When the aqueous cleavage of the Si-F bond of Si(OH)3-F by water (1 further explicit water, in pure water, associative path) is calculated with DLPNO-CCSD(T)/CBS//B3LYP-D4 plus ωB97M-V/SMD solvation (remark: this method missed its lab check), the Gibbs energy of activation at 25 °C taken as the largest increase from the reactants or any preceding minimum is 106.9 kJ/mol and the log10 k (Eyring, per bond, k in s⁻¹, 25 °C, pure water) is -5.9.
We ran PBE0-D3(BJ)/SMD//B3LYP-D4 on the aqueous-phase reaction of HF, with H₃O⁺, on Ge(OH)₃-F that breaks its Ge-F bond (1 M pre-complexed etchant, +3 explicit H2O, associative route) (remark: this method missed its lab check) and found that its activation free energy at 25 °C (largest rise from the reactants or any earlier minimum, on or off the pathway) is 36.2 kJ/mol and its log10 of the pseudo-first-order Eyring rate constant per bond in s⁻¹ at 25 °C and 1 mol/L preassociated etchant is 6.4.
We ran LC-ωPBE-D3(BJ)/SMD//B3LYP-D4 on the aqueous cleavage of the Hf-O bond of Hf(OH)F2-OHf(OH)3 (a cluster model of HfO2) by H3PO4 (3 further explicit waters, etchant at 1 mol/L, a second alternative to the lowest path found, a path on which the metal first binds the new group) (remark: this method missed its lab check; rough, as a constrained structure stands in for a saddle; the metal has fewer neighbors than in many solids, so may react far more easily than its film; the metal may hold too few waters; ωB97M-V's barriers on metals are below measured ones; forms with a further bridge, which can be much lower, were left out) and found that its Gibbs energy of activation at 25 °C taken as the largest increase from the reactants or any preceding minimum is 53.3 kJ/mol.
When Si-Ge bond breaking by H2O in the water-solvated SiH₂(GeH₃)-GeH₃ cluster model of SiGe (no-adduct direct mechanism, +1 explicit H2O, neat water) is calculated with LC-ωPBE-D3(BJ)/SMD//B3LYP-D4 (remark: this method missed its lab check; ωB97M-V's barriers for Ge and SiGe are far above those from measured etch rates), the Gibbs energy of activation at 25 °C taken as the largest increase from the reactants or any preceding minimum is 158.5 kJ/mol and the log10 k (Eyring, per bond, k in s⁻¹, 25 °C, pure water) is -15.0.
We ran r²SCAN-D4/SMD//B3LYP-D4 on the aqueous cleavage of the Si-H bond of SiH3-H by F⁻ with NH4⁺ (1 M pre-complexed etchant, +3 explicit H2O, associative route) (remark: this method missed its lab check) and found that its Gibbs energy of activation at 25 °C taken as the largest increase from the reactants or any preceding minimum is 75.0 kJ/mol and its log10 of the pseudo-first-order Eyring rate constant per bond in s⁻¹ at 25 °C and 1 mol/L preassociated etchant is -0.3.
We ran r²SCAN-D4/SMD//B3LYP-D4 on Ti-O bond breaking by F⁻(aq) in TiO₂ modeled as a Ti(OH)₃-OTi(OH)₃ cluster (1 further explicit water, etchant at 1 mol/L, an alternative to the lowest path found, a path on which the metal first binds the new group) (remark: this method missed its lab check; the metal has fewer neighbors than in many solids, so may react far more easily than its film; the metal may hold too few waters; with so few waters the barrier may be far off; ωB97M-V's barriers on metals are below measured ones; forms with a further bridge, which can be much lower, were left out) and found that its Gibbs energy of activation at 25 °C taken as the largest increase from the reactants or any preceding minimum is 48.4 kJ/mol.
We ran PBE0-D3(BJ)/SMD//B3LYP-D4 on the aqueous cleavage of the Si-Sb bond of Si(OH)3-SbH2 (a cluster model of antimony-doped silicon) by HF2⁻ (3 further explicit waters, etchant at 1 mol/L, associative path) (remark: this method missed its lab check) and found that its Gibbs energy of activation at 25 °C taken as the largest increase from the reactants or any preceding minimum is 57.3 kJ/mol and its per-bond log10 TST rate (rate in s⁻¹) for 1 M etchant at T = 25 °C is 2.7.
When the aqueous oxidation of the Si-Sb bond of Si(OH)3-SbH2 (a cluster model of antimony-doped silicon) by HO2⁻ (stepwise oxidative pathway, 1 M etchant, 3 added explicit waters) is calculated with r²SCAN-D4/SMD//B3LYP-D4 (remark: this method missed its lab check), the Gibbs energy of activation at 25 °C taken as the largest increase from the reactants or any preceding minimum is 39.0 kJ/mol and the per-bond log10 TST rate (rate in s⁻¹) for 1 M etchant at T = 25 °C is 6.0.